r²SCAN predicts that the (Mg(Si) + Mg(Si)) complex in 4H-silicon carbide (on the hexagonal site of Si and the quasi-cubic site of Si, net spin 3 μB at charge -1 and 2 μB at charge -2, in a metastable form at charge -2) (remark: the spin is unsure; the pair isn't bound at some charges; from an extrapolated curve; such barriers missed their lab check, and real ones can be far lower) has a classical activation energy for hole capture at charge -2, from the CC diagram of 0.89 eV.
r²SCAN predicts that Sr on Zr's site in monoclinic ZrO2 in P21/c (net spin 1 μB at charge -1 and 0 μB at charge -2) (remark: one charge is never the lowest (negative U); such barriers missed their lab check, and real ones can be far lower) has an electron capture barrier Eb (classical, CCD, initial charge state q = -1) of 0.74 eV.
DD-r2SCAN gives B(Si) in zircon-type hafnium orthosilicate (net spin 2 μB at charge +1 and 1 μB at charge 0) (remark: the same atoms are lower as another defect; the carrier changes its orbital on the way; from an extrapolated curve; such barriers missed their lab check, and real ones can be far lower) a classical activation energy for hole capture at charge 0, from the CC diagram of 0.00 eV.
r²SCAN predicts that the (Si(Hf) + V(O)) complex in monoclinic hafnium dioxide (on the O site with 3 Hf neighbours at a mean 2.08 Å, net spin 1 μB at charge -1 and 0 μB at charge -2) (remark: such barriers missed their lab check, and real ones can be far lower) has an electron capture barrier Eb (classical, CCD, initial charge state q = -1) of 0.12 eV and a Marcus electron-capture barrier, q = -1 of 0.12 eV.
HSE06 gives Ni(Mg) in B1 magnesia (net spin 0 μB at charge +2 and 1 μB at charge +1) (remark: such barriers missed their lab check, and real ones can be far lower) a classical activation energy for hole capture at charge +1, from the CC diagram of 0.11 eV and a ΔEb for h⁺ capture (Marcus), initial charge state +1 of 0.11 eV.
r²SCAN gives S(O) in HfZrO4 (HZO) in #7 (on the O site with 2 Hf + 2 Zr neighbours at a mean 2.19 Å, net spin 0 μB at charge +4 and 1 μB at charge +3, in a metastable form at charge +3) (remark: it has rearranged away from the named sites; one charge is never the lowest (negative U); the carrier changes its orbital on the way; one vibration describes it poorly; from an extrapolated curve; such barriers missed their lab check, and real ones can be far lower) an electron capture barrier Eb (classical, CCD, initial charge state q = +4) of 0.00 eV.
DD-r2SCAN predicts that Pt on Si's site next to interstitial O in diamond cubic Si in Fd-3m (net spin 1 μB at charge +1 and 0 μB at charge 0) (remark: from an extrapolated curve; such barriers missed their lab check, and real ones can be far lower) has an electron capture barrier Eb (classical, CCD, initial charge state q = +1) of 1.35 eV and a classical activation energy for hole capture at charge 0, from the CC diagram of 0.00 eV.
DD-r2SCAN gives the (W(In) + O(i)) complex in InGaZnO4 (IGZO) in #10 (with its cations ordered, on the In site with 6 O neighbours at a mean 2.19 Å, net spin 1 μB at charge +2 and 0 μB at charge +1, in a metastable form at charge +2) (remark: one charge is never the lowest (negative U); the carrier changes its orbital on the way; such barriers missed their lab check, and real ones can be far lower) an electron capture barrier Eb (classical, CCD, initial charge state q = +2) of 0.21 eV, a Marcus electron-capture barrier, q = +2 of 0.28 eV and a ΔEb for h⁺ capture (Marcus), initial charge state +1 of 0.04 eV.
HSE06 predicts that Fe(Ge) in rutile germanium oxide (net spin 4 μB at charge 0 and 5 μB at charge -1, in a metastable form at charge 0) (remark: such barriers missed their lab check, and real ones can be far lower) has an electron capture barrier Eb (classical, CCD, initial charge state q = 0) of 0.47 eV, a Marcus electron-capture barrier, q = 0 of 0.70 eV and a ΔEb for h⁺ capture (Marcus), initial charge state -1 of 0.00 eV.
r²SCAN predicts that Ag(Si) in zinc-blende SiGe (an ordered alloy, net spin 2 μB at charge -1 and 1 μB at charge -2) (remark: the spin is unsure; such barriers missed their lab check, and real ones can be far lower) has an electron capture barrier Eb (classical, CCD, initial charge state q = -1) of 0.00 eV, a Marcus electron-capture barrier, q = -1 of 0.00 eV and a ΔEb for h⁺ capture (Marcus), initial charge state -2 of 1.59 eV.
r²SCAN gives the (V(Ga) + H(i)) complex in cubic gallium(III) arsenide (net spin 1 μB at charge -1 and 0 μB at charge -2) (remark: from an extrapolated curve; such barriers missed their lab check, and real ones can be far lower) a classical activation energy for hole capture at charge -2, from the CC diagram of 0.32 eV.
DD-r2SCAN gives the (P(Si) + V(Si)) complex in alpha-quartz silicon dioxide (net spin 0 μB at charge -1 and 1 μB at charge -2) (remark: a lower electronic state was found; one charge is never the lowest (negative U); one vibration describes it poorly; such barriers missed their lab check, and real ones can be far lower) an electron capture barrier Eb (classical, CCD, initial charge state q = -1) of 0.08 eV and a Marcus electron-capture barrier, q = -1 of 0.07 eV.